Computed values

We ran DFT (r2SCAN) on BaGa2Sn in Pnma and found that its density of states at the Fermi level is 0.27 per eV per atom.